Ag₂B₂SSe₃ in P1, triclinic
functional: HSE
calculated band gap: 2.62 eV

ScInGaAl₂N₅ in C222₁, orthorhombic
functional: HSE
mean distance from Sc to its 4 nearest neighbours: 2.075 Å

InSn₂Te₃ in P3̄m1, trigonal
functional: r²SCAN
energy of formation: -0.29 eV per atom

InGa₄P₂As₃ in I4̄m2, tetragonal, (100)-oriented surface, 4.0-Å-thick slab
functional: HSE
ionization potential: 5.67 eV

Cu₆Zn₅Ge in P2/m, monoclinic
functional: r2SCAN+rVV10
density of states within about 0.4 eV of the Fermi level: 0.223 states/eV per atom

CdSnSe₂ in P1̄, triclinic, neutral Cd-site vacancy (VCd) (site 1 of 2), 24-atom supercell, referenced to the pure elements
functional: GGA-PBEsol
defect formation energy: 0.87 eV

HfZr₂TaS₈ in C2/m, monoclinic, Bi dopant on a S site (BiS) (site 3 of 4), substitution level 1/16
functional: PET-OMat-S (machine-learned potential)
remark: doubtful: it includes the strain energy of another functional's geometry
substitution energy: 2.94 eV

Na2UO4 in Pbam, (100) surface, 11.4 Å film
functional: r2SCAN+D3(BJ)
calculated smallest direct gap: 1.841 eV

scheelite-type YVO₄, H dopant on an O site (H_O), 6.25% H substitution
functional: r²SCAN
calculated gap between filled and empty levels: 0.702 eV

CaMgCu in P4/nmm, tetragonal, neutral interstitial C atom (Cᵢ), supercell of 48 atoms
functional: GGA-PBEsol
density of states within about 0.4 eV of the Fermi level: 0.583 states/eV per atom

MnPt3O8 in R-3m, sheet, 2 layers
functional: optB88-vdW
remark: not the ground state
net moment: 0.25 μB per atom

TaSn₃S₆Se₂ in Pm, monoclinic, two-dimensional crystal, 2-layer slab
functional: r²SCAN
density of states within about 0.2 eV of the Fermi level: 0.144 states/eV per atom